DFT results

With DFT-HSE06, we obtain for RbTlF2 (rubidium thallium fluoride) (Pmma) (4 + 4 superlattice) a theoretical band gap of 2.70 eV.
With DFT (LDA), we obtain for Ba2Co3Rh3Pb4 (P6/mmm) (1 + 1 superlattice) a theoretical band gap of 0.00 eV.
Calculations on the Hf-Mn-Co-Zn compound HfMn2Co2Zn (Imm2) (1 + 1 superlattice) with DFT-r2SCAN (remark: not the ground state; doubtful: it relaxed to a cell whose proportions differ from the given one's by over 8%) yield a theoretical band gap of 0.00 eV.
With AM05, we obtain for CsRbCu2SSe (Amm2) (1 + 1 superlattice) a theoretical band gap of 1.66 eV.
Calculations on the Nb-Ta-Al compound NbTaAl (P6_3/mmc) with PBEsol+DMFT yield a theoretical band gap of 0.00 eV.
With DFT-r2SCAN, we obtain for antifluorite Mg2C a theoretical band gap of 1.11 eV.
Calculations on the Zr-V-Mn compound ZrV2Mn (P4/mmm) with BEEF-vdW yield a theoretical band gap of 0.00 eV.
Calculations on CoNiIr4Si4 (P-3m1) (2 + 2 superlattice) with DFT-HSE06 yield a theoretical band gap of 0.00 eV.
With PBEsol+DMFT, we obtain for Zr2Sc2Co3Ga (P4mm) (2 + 2 superlattice) a theoretical band gap of 0.00 eV.
Calculations on CrMnAs2 (chromium manganese arsenide) (Pmn2_1) with DFT-HSE06 (remark: doubtful: it relaxed to a cell whose proportions differ from the given one's by over 8%) yield a theoretical band gap of 0.00 eV.
Calculations on BaSr2TeSeS (P1) (2 + 2 superlattice) with DFT-HSE06 yield a theoretical band gap of 2.72 eV.
Calculations on the Au-Cu-Co-Sn compound AuCuCoSn (Pmmm) with DFT-HSE06 yield a theoretical band gap of 0.00 eV.
With DFT-HSE06, we obtain for Ti2SeS (P-6m2) (1 + 1 superlattice) a theoretical band gap of 0.00 eV.
With HSEsol, we obtain for RbAlS2 (Ama2) a theoretical band gap of 4.12 eV.
Calculations on NaCl-type ZnTe with DFT-HSE06 yield a theoretical band gap of 0.00 eV. Measurements on ZnTe (sphalerite, F-43m) find a band gap of 2.2 eV.
Calculations on the Ba-Sr-Pb compound BaSrPb4 (P2/m) (1 + 1 superlattice) with vdW-DF2 yield a theoretical band gap of 0.00 eV.